Simulation summary

compound  symmetry  theory  result
Cs2MgU2S6  C2/m  r2SCAN+rVV10  DOS at E_F 0.20 per eV per atom
Al  P-62m  r²SCAN  Im ε_inter at ħω = 3 eV 4.6; Im ε_inter at ħω = 5 eV 0.92
Hf2PdAl2  P4/mbm  r²SCAN  DOS at E_F 0.35 per eV per atom
AgSnTeS4  Imma  r²SCAN  free-carrier plasma energy without interband screening 2.41 eV; lowest of the three principal unscreened plasma energies 1.83 eV; first (lowest) plasmon energy 16.91 eV; solar absorptance of an opaque sample 64 %; visible light transmittance of a 10 nm film 39 %; hyperbolic window width 0.00 eV